Calculated properties

[RPBE] interstitial F at the (112)[1-10] symmetric tilt grain boundary in C11b MoSi2, 1.22 solute atoms per nm² (remark: not checked against measurements): ΔE_seg, most stable site, referenced to the like site in bulk MoSi₂ (negative for binding) = -3.17 eV